Si11GeN16 in P1 was studied in PBE+D3(BJ), where its electron effective mass equals 0.67 m₀.
Within PET-OMat-S (machine-learned potential), ordered Si$_{0.5}$Ge$_{0.5}$ in R3m, rhombohedral (+1% (11$\bar{2}$0) biaxial strain, out-of-plane dimension fixed) is found to have an E$_{strained}$ − E$_{unstrained}$ of 2.364 meV per atom and a mean in-plane stress σ$_{∥}$ (positive = tensile) of 1.724 GPa.
Within GGA-PBE, Sc$_{2}$VCrC$_{4}$ in Pmmn, orthorhombic is found to have a net spin moment of 0.00 μB per atom.
Within GGA-PBE, MnZnOTe in P3m1, trigonal (-2% equibiaxial strain in (0001)) is found to have an a of 3.833 Å, a cell length c of 6.357 Å, a calculated density of 5.418 g/cc, an avg. NN distance r$_{NN}$ of 2.183 Å, a minimum first-shell distance around Te of 2.564 Å and a largest Te–ligand distance in the first coordination shell of 2.799 Å.
Within GGA-PBEsol, rhombohedral LiNO3 in R-3c, no. 167 (+0.75% uniaxial deformation along [11-20]) is found to have a wavenumber of the lowest-lying optical phonon at the Brillouin zone centre (negative if imaginary) of 129.1 cm^-1, a relative permittivity ε$_{r}$ (electronic contribution, averaged over directions) of 2.708 and a long-wavelength refractive index n$_{∞}$ averaged over polarisation directions of 1.646. Experiment gives unstrained LiNO3 (R-3c) a refractive index of 1.735 (at 589 nm, in the basal plane).
NbS$_{2}$ (niobium disulphide) in P$\bar{3}$m1, trigonal was studied in GFN1-xTB (tight binding), where its electronic DOS in a window of about ±0.2 eV centered on the Fermi energy equals 1.101 states/eV per atom, its mean Fermi velocity ⟨v$_{F}$⟩ equals 2.107 10⁵ m/s, its G$_{VRH}$ equals 30.71 GPa, its aggregate Young's modulus Y (VRH) equals 81.67 GPa, its elastic stiffness coefficient c$_{11}$ equals 119.0 GPa and its elastic stiffness coefficient c$_{12}$ equals 41.18 GPa.
La$_{2}$TiFeO$_{6}$ in Fm$\bar{3}$m, cubic was studied in GGA-PBE, where its E$_{f}$ equals -2.77 eV/atom.
Within revPBE, Ge$_{3}$C in P$\bar{4}$m2, tetragonal (remark: without LO-TO splitting) is found to have a maximum zone-center phonon frequency (no LO-TO splitting) of 534 cm^-1.